Calculated properties

r²SCAN gives RhInSn (F-43m) a shear modulus G of 35 GPa and a modulus of elasticity of 94 GPa. Experiment gives NaF (Fm-3m) a Young's modulus of 77 GPa (polycrystal, 298 K). Experiment gives NaF (rocksalt, Fm-3m) a shear modulus of 31 GPa. r²SCAN+rVV10 gives sodium fluoride (NaF) (I41md) a shear modulus G of 30 GPa and a modulus of elasticity of 77 GPa. r²SCAN+rVV10 predicts that Ba2AuBi6 (Fm-3m) has a shear modulus G of 7 GPa and a modulus of elasticity of 20 GPa. GGA-PBE gives YCuSi (P-62m) a shear modulus G of 57 GPa and a modulus of elasticity of 144 GPa. r²SCAN gives CaCuF4 (I4/mcm) a shear modulus G of 39 GPa and a modulus of elasticity of 101 GPa. r²SCAN gives LaZrSe2 (R-3m) a shear modulus G of 37 GPa and a modulus of elasticity of 97 GPa. r²SCAN gives LuScBe2Ga2 (P-6m2) a shear modulus G of 82 GPa and a modulus of elasticity of 190 GPa. r²SCAN predicts that ZnBe4O5 (I-4) has a shear modulus G of 124.3 GPa and a modulus of elasticity of 310 GPa. r²SCAN gives Ta4GaC3 (P63/mmc) (without spin polarization) a shear modulus G of 155 GPa and a modulus of elasticity of 387 GPa. GGA-PBE gives LaMgCu (P-62m) a shear modulus G of 15 GPa and a modulus of elasticity of 42 GPa. r²SCAN+U gives NiCrO2 (R-3m) a shear modulus G of 71 GPa and a modulus of elasticity of 187 GPa. GGA-PBE predicts that Li2Mo5Ga (P4/mmm) has a shear modulus G of 56 GPa and a modulus of elasticity of 148 GPa. r²SCAN gives VCo2Be (Fm-3m) a shear modulus G of 125 GPa and a modulus of elasticity of 312 GPa. r²SCAN+rVV10 gives Tl2Ag3InTe4 (Pmn21) a shear modulus G of 13.7 GPa and a modulus of elasticity of 36.4 GPa. GGA-PBE gives CoAsS (Pca21) a shear modulus G of 108 GPa and a modulus of elasticity of 256 GPa. r²SCAN+U predicts that Rb2PaWO6 (I4/mmm) has a shear modulus G of 83.6 GPa.